Calculated properties

clean (110) surface of molybdenum, surface Mo atom (bonded to 10 Mo, and to I of the adsorbate; level with the adsorbate-free surface's top heavy atom; one of 6 alike) beside intact adsorbed TiI4, surface concentration Γ = 0.89 nm⁻²; PBEsol ΔSCF on r2SCAN+rVV10 geometries (remark: its lab check passed, but had no case like this; partly dissociated, with a bond stretched by over 18%; at best metastable, as a reacted form is lower); core-level Mo 3d5/2 binding energy (from the Fermi level, calibrated to one measured line) 227.66 eV; core-level Mo 3d5/2 binding-energy shift (relative to the substrate's own line) -0.24 eV